Compound & Space group & Functional & Magnetic moment [μ_B/atom] \\
\hline
Lu6Al2C & Fm-3m, no. 225 & r2SCAN+rVV10 & 0.00 \\